amorphous In-Ga-Zn oxide (In:Ga:Zn = 1:1:2), O atom (bonded to 2 In and 1 Zn; 3.03 Å from the defect) at an O vacancy (charge 0; the missing O was bonded to 2 In and 1 Ga; nearest metals In at 2.0 Å, In at 2.4 Å, Ga at 2.6 Å, Zn at 3.1 Å and In at 3.8 Å) by r²SCAN (remark: such values missed their lab check; a learned potential made the glass) => ¹⁷O quadrupole coupling constant (C_Q) 6.11 MHz, quadrupolar asymmetry parameter η<sub>Q</sub> 0.45
decomposition of surface-bound CH<sub>3</sub>C(C)CH<sub>2</sub> to surface-bound CH<sub>2</sub>CC and CH<sub>3</sub> on aluminum-terminated RuAl(100) by optB88-vdW//rev-vdW-DF2 (remark: not checked against measurements) => surface reaction energy ΔE, each adsorbate in its own cell 0.19 eV
Si(111) with a full monolayer of H, one bound to each top Si atom, F atom (bonded to Si of the surface) of reacted NF3 (split into F2N (on Si) and F (on Si)), adsorbate coverage of 0.87 per nm² by HSE06 ΔSCF on r2SCAN+rVV10 geometries (remark: not checked against measurements; other products may be lower) => F 1s CLS vs. N-bonded F in gas-phase NF<sub>3</sub> -4.53 eV
ionization of [As(OH)<sub>3</sub>] in water to its conjugate base [AsO(OH)<sub>2</sub>]⁻ and H⁺ by DLPNO-CCSD(T)/CBS//B3LYP-D4 plus ωB97M-V/SMD solvation with no outer waters and a literature proton hydration energy (remark: the same calculation in ωB97M-V/SMD missed its lab check; the method's mean absolute error on like measurements is 4.4 log units) => −log K<sub>a</sub> at 25 °C 14.9
BN in F-43m, N on B's site, charge +2, atom: B with 4 N at 1.54 to 1.63 Å, 2.6 Å from the defect by r²SCAN => net Bader charge on B in the ground state 2.20 e, defect-induced change in the Bader charge on boron 0.01 e
CH<sub>3</sub>C(O)CHCCH on a ScSi(010) surface terminated by both Sc and Si atoms (indexed with c < a < b) by rev-vdW-DF2 (remark: the program warned about an electronic state) => minimum adsorbate–surface C–Sc distance 2.29 Å, minimum adsorbate–surface C–Si distance 1.94 Å, minimum adsorbate–surface O–Sc distance 2.00 Å, longest intra-adsorbate C-C bond length 1.50 Å, internal C-O bond length of the adsorbate 1.31 Å
N<sub>2</sub>H<sub>4</sub>* + I* → NH<sub>2</sub>NH* + HI* on TiN(100) (N/Ti termination) by optB88-vdW//rev-vdW-DF2 (remark: the same calculation in rev-vdW-DF2 missed its lab check; a lower minimum lies just before the saddle; the top lies below the separated reactants or products) => ΔE‡ from the separately adsorbed reactants 1.58 eV
Hf-O bond scission by aqueous OH⁻ in HfF<sub>3</sub>-OSi(OH)<sub>3</sub> (a model cluster for Hf silicate), 3 extra explicit H2O, [etchant] = 1 M, hydrolysis pathway by ωB97M-V/C-PCM//B3LYP-D4 (remark: this method missed its lab check; the change with temperature is unreliable; rough, as its top isn't a saddle; the metal has fewer neighbors than in many solids, so may react far more easily than its film; the metal may hold too few waters; ωB97M-V's barriers on metals are below measured ones; forms with a further bridge, which can be much lower, were left out) => log10 of the per-bond transition state theory rate in s⁻¹ at 80 °C in 1 M etchant 1.1